Computed values

Fe4CdB4Pb (Cmmm), under 4 GPa pressure; GGA-PBE; longest distance from B to its first shell of neighbours: 1.779 Å; change in volume: -3.042 %
MnFe2CoB2 (Cm), (001) biaxial strain, ε = -0.8%; GGA-PBE; longest distance from B to its first shell of neighbours: 2.171 Å; strain normal to the (001) plane: 0.560 %
beta-tungsten monoboride (Cmcm), uniaxial strain ε = -1.5% along [001]; r²SCAN; longest distance from B to its first shell of neighbours: 1.844 Å; mean transverse strain: 0.455 %
WCr2B3 (Amm2); GGA-PBEsol; longest distance from B to its first shell of neighbours: 1.833 Å